formula  symmetry  functional  result
TiRhAs  F-43m  r²SCAN  electron DOS effective mass 1.4 m₀; effective DOS N<sub>c</sub> (T = 300 K) 4.2e+19 cm^-3; energy separation between the two lowest conduction bands 0.27 eV; hole effective mass 0.79 m₀; density-of-states mass m<sub>d</sub>* for holes 2.6 m₀; hole effective density of states (Nv) at 300 K 1e+20 cm^-3
NaLaTe2O8  I-4  HSE  calculated band gap E<sub>g</sub> 4.3 eV
Y<sub>3</sub>ScGa<sub>2</sub>  Ibam  r²SCAN  volume per atom 25 Å³ per atom
RaLa2Cr2TiO9  Cmmm  r²SCAN+U  volume per atom 12 Å³ per atom